First-principles data

Q: What does DFT-r2SCAN give for a P-site vacancy paired with a H interstitial in cubic InP (F-43m) (charge 0, C2v symmetry, atom: the defect's H, with 2 In as neighbours) (remark: the cell may be too small; may depend on the cell's size and k-points)?
A: The In–H–In valence angle is 162 deg.